DFT results

compound  space group  system  method  remark  result
NaO8P3  C2/m  -  TPSS  -  harmonic mean of the directional hole effective masses 1.728 m_0
Ag2Cl6Te  R3  R3 configuration, 33% heteroatomic pairs  DFT-LDA  -  harmonic mean of the directional hole effective masses 1.167 m_0
C2GeN2Se2  P-1  -  DFT-LDA  -  harmonic mean of the directional hole effective masses 0.744 m_0
beta-zinc pyrovanadate  -  under biaxial strain of -4.5% in the (001) plane  LDA (VWN)  -  harmonic mean of the directional hole effective masses 2.312 m_0
yttrium orthotantalate  P-4m2  external pressure of 10 GPa  DFT (r2SCAN)  doubtful: two programs disagree under PBEsol  harmonic mean of the directional hole effective masses 1.372 m_0
K2LiAgBr2Cl2  Pmm2  -  DFT (r2SCAN)  -  harmonic mean of the directional hole effective masses 1.132 m_0; median ħω of optical transitions 9.434 eV
CO2-III  Cmce  -  EV93  -  harmonic mean of the directional hole effective masses 3.357 m_0
Mg2MoO5  C2  -  DFT (PBEsol)  -  harmonic mean of the directional hole effective masses 2.611 m_0
AsKSn  P6_3mc  under biaxial strain of +1% in the (10-10) plane  SCAN  -  harmonic mean of the directional hole effective masses 0.345 m_0; strain energy per atom 1.183 meV/atom; average in-plane normal stress (+ tensile, − compressive) 0.568 GPa
rosiaite-type lead metaantimonate  -  under biaxial strain of -3% in the (0001) plane  DFT (r2SCAN)  -  harmonic mean of the directional hole effective masses 0.633 m_0; strain energy per atom 25.00 meV/atom; average in-plane normal stress (+ tensile, − compressive) -9.062 GPa
C6H16Al2Cl4N2  P-1  -  r2SCAN+D3(BJ)  -  harmonic mean of the directional hole effective masses 2.953 m_0
barium chromate(VI)  I4_1/a  external pressure of 2.5 GPa  DFT (r2SCAN)  -  harmonic mean of the directional hole effective masses 2.251 m_0